Computed values

r2SCAN gives an O atom (bonded to 1 In and 3 Ga; 3.08 Å from the defect) at interstitial H (charge +1; as a hydroxyl; nearest metals Ga at 2.5 Å, In at 2.6 Å, Ga at 2.6 Å, Ga at 2.7 Å and In at 2.8 Å) in In-Ga-O in the amorphous phase (In:Ga at. ratio 1:5) (remark: such values missed their lab check; a learned potential made the glass) a nuclear quadrupole coupling constant C_Q of ¹⁷O of 3.04 MHz and a quadrupole asymmetry parameter η of 0.35.
r²SCAN with semicore states predicts that an O atom (bonded to 3 In at 2.03 to 2.08 Å) in In-Ga-O in the amorphous phase (In:Ga at. ratio 3:1) (defect-free, melt-quenched sample 8) (remark: such values missed their lab check; a learned potential made the glass) has a nuclear quadrupole coupling constant C_Q of ¹⁷O of 6.37 MHz.
r2SCAN gives an O atom (bonded to 1 In and 3 Zn; 3.52 Å from the defect) at interstitial H (charge +1; as a hydroxyl; nearest metals In at 2.7 Å, In at 2.8 Å, Zn at 2.8 Å, Zn at 2.8 Å and Ga at 3.1 Å) in a-InGaZnO (In:Ga:Zn = 2:1:3) (remark: such values missed their lab check; a learned potential made the glass; includes a lasting rearrangement of the glass) a nuclear quadrupole coupling constant C_Q of ¹⁷O of -1.83 MHz and a quadrupole asymmetry parameter η of 0.16.
HSE06 on r²SCAN geometries predicts that an O atom (bonded to 3 In; to 4 In without the defect; 2.61 Å from the defect) at an O vacancy (charge +2; the missing O was bonded to 4 In; nearest metals In at 2.3 Å, In at 2.4 Å, In at 2.5 Å, In at 2.8 Å and Zn at 3.4 Å) in In-Zn-O in the amorphous phase (In:Zn at. ratio 2:1) (remark: such values missed their lab check; a learned potential made the glass) has a nuclear quadrupole coupling constant C_Q of ¹⁷O of 4.37 MHz.
r2SCAN gives an O atom (bonded to 3 In and 1 Ga; 2.78 Å from the defect) at an O vacancy holding one H (charge +1; as H on metal; the missing O was bonded to 2 In and 1 Ga; nearest metals Ga at 1.9 Å, In at 2.1 Å, In at 2.4 Å, Ga at 3.0 Å and In at 3.1 Å) in In-Ga-O in the amorphous phase (In:Ga at. ratio 2:1) (remark: such values missed their lab check; a learned potential made the glass) a nuclear quadrupole coupling constant C_Q of ¹⁷O of 2.45 MHz and a quadrupole asymmetry parameter η of 0.59.
r2SCAN predicts that an O atom (bonded to 2 Ga and 1 Zn; 3.20 Å from the defect) at interstitial H (charge +1; as a hydroxyl; nearest metals Zn at 2.4 Å, In at 2.7 Å, In at 2.8 Å, Zn at 2.9 Å and Ga at 3.2 Å) in a-InGaZnO (In:Ga:Zn = 1:4:1) (remark: such values missed their lab check; a learned potential made the glass) has a nuclear quadrupole coupling constant C_Q of ¹⁷O of 4.76 MHz and a quadrupole asymmetry parameter η of 0.55.
r²SCAN with semicore states predicts that an O atom (bonded to 1 Ga and 3 Zn at 1.85 to 2.22 Å) in Ga-Zn-O in the amorphous phase (Ga:Zn at. ratio 1:5) (defect-free, melt-quenched sample 3) (remark: such values missed their lab check; a learned potential made the glass) has a nuclear quadrupole coupling constant C_Q of ¹⁷O of 2.67 MHz.
LAK on r²SCAN geometries gives an O atom (bonded to 1 In and 2 Zn; 3.42 Å from the defect) at interstitial H (charge +1; as a hydroxyl; nearest metals In at 2.6 Å, In at 2.6 Å, In at 2.8 Å, Zn at 2.9 Å and Zn at 3.1 Å) in In-Zn-O in the amorphous phase (In:Zn at. ratio 1:1) (remark: such values missed their lab check; a learned potential made the glass) a nuclear quadrupole coupling constant C_Q of ¹⁷O of 4.64 MHz.